Calculated properties

With r2SCAN on HSE06 geometries, we obtain for an oxygen–aluminum divacancy in theta-Al2O3 [C2/m, No. 12] (charge 0, spin 1/2, on the Al site with 4 O at a mean 1.77 Å and the O site with 3 Al at a mean 1.83 Å, about Cs symmetry, nucleus: Al with 4 O at 1.75 to 1.81 Å, 3.13 Å from the atom with the most spin, mean of 2 alike) (remark: the isotropic part lacks core polarization) an a_iso(²⁷Al) of -1.11 MHz and a ²⁷Al dipolar hyperfine coupling b (A∥ = a_iso + 2b) of 0.56 MHz.
With r2SCAN on HSE06 geometries, we obtain for the complex formed by interstitial N and interstitial H in AlN (charge +1, spin 1/2, about C1 symmetry, nucleus: Al with 4 N at 1.83 to 1.90 Å, 2.66 Å from the atom with the most spin) (remark: the isotropic part lacks core polarization) an a_iso(²⁷Al) of 41.3 MHz and a ²⁷Al dipolar hyperfine coupling b (A∥ = a_iso + 2b) of 5.57 MHz.